MoIrSi (Pnma) by LDA (remark: doubtful: it includes the strain energy of another functional's geometry) => ΔHf -0.5 eV atom⁻¹